Computed values

HfSnO4 [No. 65], (100)-oriented surface by r2SCAN (remark: with the H2O split) -> cation-site H2O adsorption energy -1.80 eV, relative energy of adsorption ΔEad(H2O) − ΔEad(NH3) at a surface metal or metalloid ion -0.14 eV
ZrNb3C4 [No. 166], (01-18)-oriented surface by RPBE -> adsorption energy of intact H2O (RPBE) -0.37 eV
AuSi29N40 [Pm] by r2SCAN -> highest magnetic moment on any atom 0.69 μB, μ0M 0.05 T
CaSnF6 [No. 148] by HSE06 -> computed minimum vertical gap between the valence and conduction bands 8.14 eV
Fe2CuGe2 [No. 51] by r2SCAN -> magnetic moment 0.00 μB per atom
LiZr3In4 [P4/mmm] by r²SCAN+rVV10 -> magnetic moment 0.00 μB per atom
Ca2Fe7O11 [No. 12], (20-3)-oriented surface by r²SCAN+rVV10 -> E_surf 1.76 J m-2
La2NiSn4 [No. 38], (115)-oriented surface, no spin by r2SCAN -> E_surf 0.90 J m-2
GaZr6N3 [P21/m], (30-1) surface by r2SCAN -> E_surf 1.68 J m-2
BeHf6N4 [No. 63] by r2SCAN -> volumetric mass density 12.98 g/cm^3, energy above the lowest-energy combination of other phases 18 meV atom⁻¹, crystal binding energy relative to isolated atoms 7.02 eV atom⁻¹, electronic density of states at the Fermi level N(EF) 0.39 per eV per atom
alpha-sodium ferrite by a search for hops corrected in HSE06 (with a learned potential, which alone relaxed some or all structures) -> O vacancy migration barrier along the lowest-energy path (HSE06) 1.20 eV
Na2Sb4O11 [No. 167] by r2SCAN -> volume 11.8 A^3/atom